Simulation summary

The (11-20) facet of PtLa2Ba (space group R-3m) (thickness t = 10.6 Å) was studied in optB88-vdW, where its vacuum work function equals 1.73 eV.
Within MACE-MPA-0+D3(BJ) (machine-learned potential), In4AlAs5 (space group I-4) is found to have a heat of formation of -0.23 eV atom⁻¹.
Within PET-OMat-S (machine-learned potential), Cd_Mn in Mn4MoTi (space group F-43m) (1 in every 16 substituted) is found to have a substitution energy of 2.30 eV.
Within SOGGA, C_i× in In6Ag6Ca (space group C2/m) (26-atom supercell, referenced to the pure elements) (remark: doubtful: it includes the strain energy of another functional's geometry) is found to have a defect formation energy of 3.48 eV.
A neutral Al vacancy (next to 10 Al and 2 Cr) in CrAl7 (space group Fm-3m) (32-atom cell) was studied in HISS (remark: doubtful), where its total spin magnetic moment of the cell equals 15.24 Bohr magnetons.
Within PBEsol+DMFT, the (101) facet of Ga4Ti2Tb (space group I4/mmm) (thickness t = 8.4 Å) is found to have a maximum long-time d-shell magnetic moment in the paramagnetic phase of 0.387 Bohr magnetons, a largest equal-time local magnetic moment of any d shell of 1.670 Bohr magnetons and a mass enhancement m*/m of 1.212.
Within DFT-PBEsol, Lu_Sc in Sc2SrO4 (space group Cmcm) (1 in every 12 substituted) is found to have a substitution energy of 0.24 eV.
Within SevenNet-0+D3(BJ) (machine-learned potential), VNbO5 (space group P-1) is found to have a mean atomic volume of 11.3 Å^3/atom.